First-principles data

| Compound | Theory | Remark | Result |
|---|---|---|---|
| P63/mmc Pt2B(0001) on R-3c LaAlO3(11-20) | r²SCAN+rVV10 with HSE06 band edges | this method failed a lab check: a barrier's change between two metals on one substrate | barrier height ΦBn 1.83 eV; barrier height ΦBp 3.41 eV |
| I4/mmm TiAl3(101) on Ia-3 La2O3(110) | r²SCAN+rVV10 | this method failed a lab check: work of separation | interface separation energy 1.37 J/m² |